Relaxed structures from a DFT study of interstitial Li at the Ga core of the Lomer edge dislocation in GaAs (F-43m)

They can include metastable forms and reference structures, such as a clean host or a free molecule. Learned potentials proposed many of the starting structures, and made any amorphous part.

The defect in the dipole's cell (As280Ga280Li, charge +1), relaxed in r2SCAN:
561
Lattice="19.9079 -20.1493 -2.0116 19.9108 20.1493 1.9971 0 0 16.0337" pbc="T T T"
Ga 19.968 -17.958 0.048
As 22.063 -16.554 -0.005
As 18.068 -16.506 -0.008
Ga 24.432 -12.279 -0.008
Ga 20.44 -12.244 -0.006
Ga 16.544 -12.137 -0.005
Ga 12.631 -11.977 -0.005
As 26.511 -10.883 -0.01
As 18.531 -10.752 -0.007
As 22.453 -10.81 -0.009
As 10.615 -10.673 -0.005
As 14.637 -10.677 -0.006
Ga 8.638 -6.677 -0.003
Ga 12.6 -6.674 -0.005
Ga 16.498 -6.563 -0.006
Ga 20.367 -6.475 -0.008
Ga 24.374 -6.469 -0.01
Ga 28.459 -6.383 -0.011
Ga 32.567 -6.387 -0.011
As 10.617 -5.361 -0.004
As 6.732 -5.225 -0.002
As 14.505 -5.224 -0.005
As 18.355 -5.037 -0.008
As 22.317 -5.027 -0.009
As 26.353 -4.976 -0.01
As 34.688 -4.985 -0.003
As 30.517 -4.858 -0.01
Ga 9.405 -1.239 -0.003
Ga 11.839 -1.239 -0.004
Ga 5.57 -0.822 0.006
Ga 15.682 -0.823 -0.007
Ga 1.574 -0.734 0.025
Ga 19.692 -0.743 -0.008
Ga 23.726 -0.699 -0.009
Ga 37.25 -0.707 0.049
Ga 27.814 -0.621 -0.009
Ga 33.207 -0.624 -0.006
As 19.563 -19.408 2.005
Ga 18.291 -15.087 2
Ga 22.264 -15.129 2.003
As 20.329 -13.67 1.997
As 24.351 -13.733 1.996
As 16.474 -13.516 1.998
Ga 18.53 -9.358 1.998
Ga 22.453 -9.364 1.995
Ga 26.497 -9.393 1.994
Ga 30.52 -9.406 1.993
Ga 10.618 -9.331 2
Ga 14.627 -9.331 1.998
As 8.608 -8.017 2.001
As 12.625 -8.015 1.999
As 16.578 -7.932 1.998
As 20.47 -7.898 1.996
As 24.462 -7.929 1.994
As 28.508 -7.877 1.994
Ga 10.619 -4.03 2
Ga 6.853 -3.866 2.002
Ga 14.389 -3.863 1.999
Ga 18.161 -3.625 1.997
Ga 22.129 -3.596 1.995
Ga 26.215 -3.521 1.994
Ga 34.807 -3.529 2.001
Ga 30.507 -3.366 1.995
As 8.795 -2.511 2
As 12.443 -2.513 2.001
As 5.129 -2.213 2.006
As 16.112 -2.214 1.998
As 20.049 -2.148 1.997
As 24.057 -2.118 1.995
As 36.982 -2.14 2.02
As 28.218 -2.024 1.994
As 32.815 -2.026 1.996
Ga 8.193 1.912 2.004
Ga 13.055 1.908 1.999
Ga 4.069 2.102 2.011
Ga 17.181 2.097 1.997
Ga 21.192 2.145 1.996
Ga 25.128 2.206 1.996
Ga 35.917 2.213 2.001
Ga 28.789 2.684 1.995
Ga 32.256 2.682 1.994
As 10.618 3.107 2
As 6.248 3.469 2.003
As 14.994 3.467 1.999
As 19.098 3.584 1.997
As 23.068 3.636 1.996
As 26.767 3.934 1.994
As 34.277 3.937 1.993
As 30.524 4.279 1.993
Ga 8.599 7.718 2.001
Ga 12.632 7.715 2
Ga 16.71 7.863 1.998
Ga 20.704 7.897 1.997
Ga 24.598 8.006 1.995
Ga 28.512 8.171 1.994
As 10.615 9.241 2
As 14.629 9.263 1.999
As 18.689 9.334 1.998
As 22.611 9.394 1.996
As 26.504 9.47 1.995
Ga 24.655 13.577 1.998
Ga 16.76 13.669 1.999
Ga 20.779 13.664 1.996
As 18.824 15.113 2.008
As 22.793 15.105 2.006
Ga 19.957 -17.992 4.001
As 22.051 -16.562 4
As 18.075 -16.51 4.001
Ga 24.433 -12.278 3.999
Ga 20.44 -12.244 4
Ga 16.544 -12.137 4.002
Ga 12.63 -11.975 4.003
As 26.512 -10.883 3.998
As 18.531 -10.752 4.002
As 22.453 -10.81 3.999
As 10.615 -10.672 4.004
As 14.637 -10.677 4.002
Ga 8.637 -6.676 4.005
Ga 12.6 -6.674 4.003
Ga 16.498 -6.563 4.002
Ga 20.367 -6.474 4
Ga 24.374 -6.468 3.998
Ga 28.461 -6.381 3.998
Ga 32.573 -6.383 3.999
As 10.617 -5.361 4.004
As 6.731 -5.225 4.006
As 14.505 -5.224 4.003
As 18.355 -5.037 4.001
As 22.317 -5.027 4
As 26.353 -4.976 3.998
As 34.688 -4.982 4.001
As 30.519 -4.857 3.998
Ga 9.404 -1.238 4.005
Ga 11.838 -1.238 4.005
Ga 5.566 -0.82 4.01
Ga 15.681 -0.823 4.002
Ga 1.556 -0.739 4.013
Ga 19.692 -0.743 4.001
Ga 23.726 -0.699 3.999
Ga 37.319 -0.691 4.005
Ga 27.815 -0.621 3.999
Ga 33.224 -0.62 3.999
As 7.757 0.531 4.007
As 13.485 0.529 4.003
As 3.687 0.696 4.01
As 17.556 0.695 4.001
As 21.586 0.745 4
As 25.622 0.817 4
As 35.426 0.819 3.997
As 29.278 1.344 3.998
As 31.765 1.345 3.997
Ga 10.618 4.633 4.005
Ga 6.406 4.913 4.008
Ga 14.832 4.908 4.003
Ga 18.885 5.006 4.001
Ga 22.851 5.052 4
Ga 26.679 5.307 3.999
Ga 34.37 5.31 3.998
Ga 30.525 5.579 3.997
As 8.583 6.214 4.005
As 12.652 6.212 4.004
As 16.795 6.411 4.003
As 20.814 6.475 4.001
As 24.664 6.631 3.999
As 28.515 6.837 3.998
As 32.534 6.839 3.997
Ga 14.639 10.751 4.004
Ga 18.689 10.779 4.002
Ga 22.615 10.786 4
Ga 26.519 10.813 4
As 16.677 12.216 4.005
As 20.673 12.248 4.002
As 24.567 12.213 4.002
As 12.627 12.27 4.006
Ga 19.019 16.55 4.007
Ga 22.994 16.526 4.006
As 21.099 18 4.008
As 19.563 -19.408 5.997
Ga 18.291 -15.087 6.001
Ga 22.264 -15.129 5.997
As 20.33 -13.67 6.004
As 24.351 -13.733 6.002
As 16.474 -13.516 6.006
Ga 18.53 -9.358 6.006
Ga 22.453 -9.364 6.003
Ga 26.497 -9.393 6.002
Ga 30.52 -9.405 6.001
Ga 10.617 -9.331 6.009
Ga 14.627 -9.331 6.006
As 8.608 -8.017 6.01
As 12.624 -8.015 6.007
As 16.578 -7.932 6.007
As 20.47 -7.898 6.005
As 24.463 -7.928 6.003
As 28.509 -7.877 6.002
Ga 10.619 -4.029 6.008
Ga 6.852 -3.865 6.009
Ga 14.389 -3.863 6.008
Ga 18.161 -3.625 6.005
Ga 22.129 -3.596 6.004
Ga 26.216 -3.521 6.002
Ga 34.823 -3.52 6
Ga 30.513 -3.363 6.001
As 8.795 -2.511 6.008
As 12.442 -2.513 6.009
As 5.128 -2.213 6.011
As 16.112 -2.214 6.006
As 20.049 -2.148 6.005
As 24.057 -2.118 6.004
As 36.993 -2.12 5.999
As 28.219 -2.024 6.002
As 32.822 -2.025 6
Ga 8.192 1.912 6.01
Ga 13.055 1.908 6.007
Ga 4.064 2.104 6.012
Ga 17.181 2.097 6.005
Ga 21.192 2.145 6.004
Ga 25.128 2.206 6.004
Ga 35.923 2.212 5.998
Ga 28.79 2.683 6.002
Ga 32.257 2.683 6
As 10.618 3.107 6.008
As 6.246 3.469 6.01
As 14.994 3.467 6.007
As 19.098 3.584 6.006
As 23.068 3.636 6.005
As 26.768 3.933 6.002
As 34.28 3.934 6
As 30.524 4.278 6.001
Ga 8.599 7.718 6.009
Ga 12.632 7.716 6.008
Ga 16.711 7.864 6.006
Ga 20.704 7.898 6.005
Ga 24.598 8.007 6.003
Ga 28.512 8.171 6.002
As 10.616 9.241 6.008
As 14.63 9.264 6.008
As 18.689 9.336 6.007
As 22.611 9.395 6.004
As 26.504 9.47 6.004
Ga 24.65 13.584 6.004
Ga 16.764 13.678 6.008
Ga 20.779 13.672 6.006
As 18.827 15.12 6.008
As 22.791 15.111 6.006
Ga 19.968 -17.958 7.954
As 22.063 -16.554 8.005
As 18.068 -16.505 8.009
Ga 24.432 -12.278 8.006
Ga 20.44 -12.243 8.007
Ga 16.544 -12.137 8.01
Ga 12.631 -11.977 8.012
As 26.511 -10.883 8.006
As 18.531 -10.752 8.01
As 22.453 -10.81 8.007
As 10.616 -10.673 8.013
As 14.637 -10.677 8.011
Ga 8.637 -6.676 8.013
Ga 12.6 -6.674 8.011
Ga 16.498 -6.563 8.011
Ga 20.367 -6.474 8.008
Ga 24.374 -6.468 8.007
Ga 28.461 -6.381 8.005
Ga 32.573 -6.383 8.003
As 10.617 -5.361 8.012
As 6.731 -5.225 8.013
As 14.505 -5.224 8.012
As 18.355 -5.037 8.009
As 22.317 -5.027 8.008
As 26.353 -4.976 8.006
As 34.688 -4.982 7.999
As 30.519 -4.857 8.004
Ga 9.404 -1.238 8.012
Ga 11.838 -1.238 8.012
Ga 5.566 -0.82 8.012
Ga 15.681 -0.823 8.01
Ga 1.556 -0.739 8.01
Ga 19.692 -0.743 8.009
Ga 23.726 -0.699 8.008
Ga 37.319 -0.691 7.992
Ga 27.815 -0.621 8.006
Ga 33.223 -0.62 8.001
As 7.757 0.531 8.014
As 13.485 0.529 8.011
As 3.687 0.696 8.014
As 17.556 0.695 8.009
As 21.586 0.745 8.008
As 25.622 0.817 8.008
As 35.426 0.819 7.999
As 29.278 1.344 8.006
As 31.765 1.345 8.004
Ga 10.618 4.633 8.012
Ga 6.406 4.913 8.013
Ga 14.832 4.909 8.011
Ga 18.885 5.007 8.01
Ga 22.851 5.052 8.009
Ga 26.679 5.306 8.006
Ga 34.37 5.31 8.002
Ga 30.525 5.579 8.005
As 8.583 6.214 8.013
As 12.652 6.212 8.012
As 16.796 6.411 8.011
As 20.814 6.476 8.009
As 24.664 6.63 8.007
As 28.516 6.837 8.006
As 32.534 6.839 8.004
Ga 14.64 10.753 8.012
Ga 18.689 10.78 8.01
Ga 22.615 10.788 8.008
Ga 26.518 10.815 8.007
As 16.678 12.219 8.011
As 20.673 12.249 8.009
As 24.566 12.216 8.007
As 12.626 12.269 8.012
Ga 22.991 16.524 8.009
Ga 19.017 16.554 8.01
As 21.1 18.001 8.009
As 19.559 -19.376 9.975
Ga 18.292 -15.084 10.011
Ga 22.262 -15.126 10.009
As 20.329 -13.668 10.013
As 24.351 -13.733 10.011
As 16.474 -13.516 10.014
Ga 18.53 -9.358 10.014
Ga 22.453 -9.364 10.011
Ga 26.496 -9.394 10.01
Ga 30.519 -9.406 10.009
Ga 10.618 -9.331 10.017
Ga 14.627 -9.331 10.015
As 8.608 -8.017 10.017
As 12.625 -8.015 10.016
As 16.578 -7.932 10.015
As 20.47 -7.898 10.013
As 24.462 -7.929 10.011
As 28.508 -7.877 10.009
Ga 10.619 -4.029 10.016
Ga 6.853 -3.866 10.016
Ga 14.389 -3.863 10.016
Ga 18.161 -3.625 10.013
Ga 22.129 -3.596 10.012
Ga 26.215 -3.521 10.01
Ga 34.807 -3.529 9.999
Ga 30.507 -3.366 10.007
As 8.795 -2.511 10.016
As 12.443 -2.513 10.017
As 5.129 -2.213 10.016
As 16.112 -2.214 10.014
As 20.049 -2.148 10.013
As 24.057 -2.118 10.012
As 36.982 -2.14 9.978
As 28.217 -2.024 10.01
As 32.815 -2.026 10.004
Ga 8.193 1.912 10.017
Ga 13.055 1.908 10.015
Ga 4.069 2.102 10.012
Ga 17.181 2.097 10.013
Ga 21.192 2.145 10.013
Ga 25.128 2.206 10.012
Ga 35.917 2.213 9.996
Ga 28.789 2.684 10.009
Ga 32.256 2.682 10.007
As 10.618 3.107 10.017
As 6.248 3.469 10.017
As 14.994 3.467 10.015
As 19.098 3.584 10.014
As 23.068 3.636 10.013
As 26.767 3.934 10.01
As 34.277 3.937 10.007
As 30.524 4.278 10.009
Ga 8.599 7.718 10.017
Ga 12.632 7.716 10.016
Ga 16.711 7.864 10.015
Ga 20.704 7.898 10.013
Ga 24.598 8.007 10.011
Ga 28.512 8.171 10.01
As 10.615 9.241 10.017
As 14.63 9.263 10.015
As 18.689 9.336 10.014
As 22.611 9.395 10.012
As 26.504 9.47 10.011
Ga 24.65 13.584 10.011
Ga 16.764 13.678 10.015
Ga 20.779 13.672 10.013
As 18.827 15.12 10.012
As 22.791 15.111 10.012
Ga 37.25 -0.707 11.948
Ga 19.967 -17.949 12.018
As 22.065 -16.552 12.017
As 18.064 -16.503 12.017
Ga 24.432 -12.279 12.016
Ga 20.44 -12.243 12.017
Ga 16.544 -12.137 12.019
Ga 12.631 -11.977 12.02
As 26.511 -10.883 12.015
As 18.531 -10.752 12.018
As 22.453 -10.81 12.016
As 10.615 -10.673 12.021
As 14.637 -10.677 12.019
Ga 8.638 -6.677 12.021
Ga 12.6 -6.674 12.02
Ga 16.498 -6.563 12.019
Ga 20.367 -6.475 12.017
Ga 24.374 -6.469 12.015
Ga 28.459 -6.383 12.014
Ga 32.567 -6.387 12.012
As 10.617 -5.361 12.021
As 6.732 -5.225 12.021
As 14.505 -5.224 12.02
As 18.355 -5.037 12.018
As 22.317 -5.027 12.016
As 26.353 -4.976 12.014
As 34.688 -4.986 12.003
As 30.516 -4.858 12.012
Ga 9.405 -1.238 12.019
Ga 11.839 -1.239 12.021
Ga 5.57 -0.822 12.016
Ga 15.682 -0.823 12.018
Ga 1.574 -0.734 11.998
Ga 19.692 -0.743 12.017
Ga 23.726 -0.699 12.016
Ga 27.814 -0.621 12.014
Ga 33.207 -0.624 12.006
As 7.758 0.531 12.022
As 13.485 0.529 12.019
As 3.695 0.701 12.022
As 17.556 0.695 12.017
As 21.586 0.745 12.017
As 25.621 0.817 12.016
As 35.4 0.832 12.006
As 29.274 1.345 12.014
As 31.76 1.346 12.012
Ga 10.617 4.632 12.021
Ga 6.405 4.912 12.022
Ga 14.832 4.908 12.019
Ga 18.885 5.006 12.018
Ga 22.851 5.052 12.017
Ga 26.679 5.306 12.015
Ga 34.371 5.308 12.012
Ga 30.525 5.578 12.013
As 8.582 6.213 12.021
As 12.651 6.212 12.02
As 16.795 6.411 12.019
As 20.814 6.475 12.018
As 24.664 6.631 12.015
As 28.516 6.837 12.015
As 32.535 6.838 12.013
Ga 14.639 10.751 12.02
Ga 18.689 10.779 12.019
Ga 22.615 10.786 12.016
Ga 26.519 10.813 12.015
As 16.677 12.216 12.017
As 20.673 12.248 12.016
As 24.567 12.213 12.013
As 12.627 12.27 12.019
Ga 19.019 16.55 12.014
Ga 22.994 16.526 12.012
As 21.099 18 12.011
Ga 18.292 -15.084 14.024
Ga 22.262 -15.126 14.024
As 20.329 -13.668 14.022
As 24.351 -13.733 14.021
As 16.473 -13.516 14.024
Ga 18.53 -9.358 14.023
Ga 22.453 -9.364 14.02
Ga 26.496 -9.394 14.019
Ga 30.518 -9.407 14.018
Ga 10.617 -9.331 14.025
Ga 14.627 -9.331 14.023
As 8.608 -8.017 14.026
As 12.625 -8.015 14.024
As 16.578 -7.932 14.023
As 20.47 -7.898 14.021
As 24.462 -7.929 14.019
As 28.508 -7.878 14.018
Ga 10.622 -4.03 14.025
Ga 6.862 -3.869 14.026
Ga 14.39 -3.863 14.024
Ga 18.162 -3.625 14.022
Ga 22.129 -3.596 14.02
Ga 34.766 -3.556 14.017
Ga 26.214 -3.522 14.019
Ga 30.499 -3.37 14.018
As 8.8 -2.51 14.025
As 12.444 -2.512 14.025
As 5.143 -2.209 14.028
As 16.113 -2.214 14.023
As 20.049 -2.148 14.022
As 24.057 -2.117 14.02
As 36.98 -2.125 14.015
As 28.216 -2.023 14.019
As 32.808 -2.02 14.017
Li 39.148 -0.652 14.015
Ga 8.193 1.911 14.027
Ga 13.055 1.907 14.024
Ga 4.07 2.103 14.029
Ga 17.181 2.097 14.022
Ga 21.192 2.145 14.021
Ga 25.128 2.206 14.021
Ga 35.919 2.209 14.015
Ga 28.788 2.684 14.018
Ga 32.255 2.681 14.017
As 10.618 3.106 14.025
As 6.248 3.469 14.027
As 14.994 3.467 14.024
As 19.098 3.584 14.022
As 23.067 3.636 14.021
As 26.767 3.934 14.019
As 34.278 3.933 14.017
As 30.524 4.278 14.018
Ga 8.598 7.718 14.026
Ga 12.631 7.715 14.024
Ga 16.71 7.863 14.023
Ga 20.704 7.897 14.022
Ga 24.598 8.006 14.02
Ga 28.512 8.171 14.019
As 10.615 9.241 14.025
As 14.629 9.263 14.024
As 18.689 9.334 14.022
As 22.611 9.394 14.02
As 26.504 9.47 14.02
Ga 24.655 13.577 14.017
Ga 16.76 13.669 14.023
Ga 20.779 13.664 14.023
As 18.824 15.113 14.012
As 22.793 15.105 14.012
As 19.559 -19.376 14.061
As 7.758 0.531 16.032
As 13.485 0.529 16.028
As 3.694 0.701 16.035
As 17.556 0.695 16.026
As 21.586 0.745 16.025
As 25.621 0.817 16.025
As 35.4 0.832 16.024
As 29.274 1.346 16.023
As 31.76 1.346 16.023
Ga 10.617 4.632 16.03
Ga 6.405 4.912 16.032
Ga 14.832 4.908 16.028
Ga 18.885 5.006 16.026
Ga 22.851 5.052 16.026
Ga 26.679 5.306 16.024
Ga 34.371 5.308 16.022
Ga 30.525 5.578 16.022
As 8.582 6.214 16.03
As 12.651 6.212 16.029
As 16.795 6.411 16.027
As 20.814 6.475 16.026
As 24.664 6.63 16.024
As 28.516 6.837 16.023
As 32.535 6.838 16.021
Ga 14.637 10.749 16.028
Ga 18.688 10.776 16.027
Ga 22.616 10.785 16.025
Ga 26.519 10.814 16.024
As 16.676 12.214 16.028
As 20.672 12.245 16.026
As 24.566 12.215 16.024
As 12.625 12.269 16.029
Ga 19.011 16.51 16.027
Ga 23.058 16.477 16.026
As 21.16 17.964 16.026
